{"compound": "rhombohedral Bi3Se4", "space_group": "R-3m, rhombohedral", "system": "zirconium dopant on a bismuth site (Zr_{Bi}) (site 2 of 2), substitution level 1/12", "method": "r2SCAN+D3(BJ)-ATM", "energy of substitution [eV]": -1.9}